amorphous-phase InGaZnO₄, O atom (bonded to 1 In, 1 Ga and 1 Zn; 3.22 Å from the defect) at an O vacancy (charge +2; the missing O was bonded to 1 In, 1 Ga and 1 Zn; nearest metals In at 2.2 Å, Ga at 2.4 Å, Zn at 2.7 Å, Zn at 2.8 Å and In at 3.2 Å) by HSE06 on r²SCAN geometries (remark: such values missed their lab check; a learned potential made the glass; the sign means little, as η is near 1) → quadrupole coupling C_Q of ¹⁷O 6.16 MHz
amorphous In-Ga-Zn-O (In:Ga:Zn = 5:1:3), O atom (bonded to 2 In and 1 Zn at 1.90 to 2.11 Å), defect-free quenched configuration #1 by LAK on r²SCAN geometries (remark: such values missed their lab check; a learned potential made the glass) → quadrupole coupling C_Q of ¹⁷O 3.68 MHz